{"formula": "CsSCN", "sg": "Pnma", "xc": "r²SCAN+rVV10", "energy separation ΔE to the next valence band [eV]": 0.00}
{"formula": "InNi2Dy2", "sg": "Cmmm", "xc": "r2SCAN meta-GGA", "ρλ product along the least favorable axis [×10⁻¹⁶ Ω m²]": 31.2}
{"formula": "Ca3MgAu3", "sg": "Cmcm", "xc": "r2SCAN meta-GGA", "lightness in the CIE L*a*b* color space": 85, "CIE 1976 a* coordinate": 2, "b*": 1, "C* (CIELAB color)": 2}
{"formula": "FeSr3LiO6", "sg": "R-3c", "xc": "r²SCAN+U", "Fe–O nearest-neighbor distance [angstrom]": 1.88, "Li–O nearest-neighbor distance [angstrom]": 2.21, "Sr–O nearest-neighbor distance [angstrom]": 2.50}
{"formula": "GaPu", "sg": "Immm", "xc": "r2SCAN meta-GGA", "Ga 4p electron count per atom (filled states)": 1.8, "normalized first moment of the occupied Ga 4p projected density of states about EF [eV]": -2.09}
{"formula": "SnCdCl4", "sg": "P2/m", "xc": "r²SCAN+rVV10", "occupied Cl 3p band centre relative to the VBM [eV]": -2.70}
{"formula": "Al7AgCa2", "sg": "P-4m2", "xc": "r2SCAN meta-GGA", "lightness in the CIE L*a*b* color space": 82, "CIE 1976 a* coordinate": 0.00, "b*": -4, "C* (CIELAB color)": 4}
{"formula": "SnCaSe2F", "sg": "P4/nmm", "xc": "r²SCAN+rVV10", "reflectivity (450 nm) [%]": 27, "reflectivity (550 nm) [%]": 15, "reflectivity (633 nm) [%]": 16, "reflectivity (650 nm) [%]": 17}
{"formula": "Y3Ca3Si4", "sg": "Amm2", "xc": "r2SCAN meta-GGA", "reflectivity (450 nm) [%]": 46, "reflectivity (550 nm) [%]": 44, "reflectivity (633 nm) [%]": 43, "reflectivity (650 nm) [%]": 43}
{"formula": "Zn2Au5Ag", "sg": "Pbam", "xc": "r2SCAN meta-GGA", "density of electronic states at εF [per eV per atom]": 0.28}
{"formula": "GeSbSe2I", "sg": "C2/m", "xc": "r²SCAN+rVV10", "average Bader charge of Ge [e]": 0.76, "average Bader charge of Sb [e]": 1.00, "average Bader charge of Se [e]": -0.66, "average Bader charge of I [e]": -0.43}
{"formula": "GaZnHf", "sg": "P-6m2", "xc": "r2SCAN meta-GGA", "remark": "metallic, and in good metals electrons carry most of the heat", "K/G": 1.49, "longitudinal sound velocity [km/s]": 4.81, "transverse elastic wave velocity vt [km/s]": 2.86, "Debye sound velocity vD [km/s]": 3.17, "Debye temp. [K]": 370, "κph,min [W/(m K)]": 0.90}
{"formula": "NiVB2O6", "sg": "P-1", "xc": "r²SCAN+U", "AFM–PM transition temperature TN [K]": 53, "mean-field ordering temperature [K]": 78, "TCW [K]": -50, "magnon band width [meV]": 42, "maximum magnon velocity v_max [km/s]": 9.5, "minimum spin-wave velocity [km/s]": 4.9}
{"formula": "Sr3Sb2", "sg": "P-3m1", "xc": "r²SCAN+rVV10", "calculated minimum vertical gap between the valence and conduction bands [eV]": 1.22, "calculated band gap with SOC [eV]": 0.70}
{"formula": "Au6CuMn2", "sg": "P42/mnm", "xc": "r2SCAN meta-GGA", "size of the spin moment per manganese atom with spin-orbit interaction included [Bohr magnetons]": 4.22, "net spin magnetic moment including spin–orbit interaction [μB per formula unit]": 8.85}
{"formula": "VZrAs", "sg": "P21/m", "xc": "r2SCAN meta-GGA", "mean atomic volume [A^3/atom]": 17}